Computed values

r²SCAN with semicore states gives a Zn atom (bonded to 4 O at 1.93 to 2.01 Å) in non-crystalline InGaZnO4 (defect-free, quenched sample 2) (remark: such values missed their lab check; a learned potential made the glass) a ⁶⁷Zn quadrupolar coupling constant C_Q of 22.8 MHz.